Computed values

We ran r2SCAN+U on EuUO3 (Pnma) and found that its electron band mass is 1.90 m0. When RbZnIF2 (Cmcm, no. 63) is calculated with r2SCAN+rVV10, the electron band mass is 0.48 m0. We ran r²SCAN on K2AgAuO4 (Amm2, no. 38) and found that its electron band mass is 1.30 m0. We ran r²SCAN on Ac2MgTiS6 (C2/m, no. 12) and found that its electron band mass is 1.20 m0. When Mg2Sc3VS8 (R-3m, no. 166) is calculated with r²SCAN, the electron band mass is 2.10 m0. When NaBi2RhO6 (R3, no. 146) is calculated with r²SCAN, the electron band mass is 1.30 m0. When KBaGdWO6 (F-43m, no. 216) is calculated with r²SCAN, the electron band mass is 0.62 m0. We ran r2SCAN+rVV10 on In3SiF7 (Cm, no. 8) and found that its electron band mass is 0.85 m0.